Sc4Ti3ReN8 (space group R-3m) | DFT-r2SCAN | volume: 10.3 Å³/atom
luzonite-type In0.25Ga0.75P | DD-RSH-CAM with spin-orbit coupling | calculated E_gap: 2.14 eV